Simulation summary

compound; system; method; rise of the Mo (at 160.73 fs) [Å]; rise of the Mo (at 208.73 fs) [Å]
bare Mo(211); recoil ejection of Mo from the surface, kick along the outward normal to the Mo atom, which has 8 Mo-Mo bonds to the surface and is outermost, 0.97 nm² cell at 0 K, one trajectory after a recoil of 7.444 eV; r2SCAN molecular dynamics; 3.51; 4.04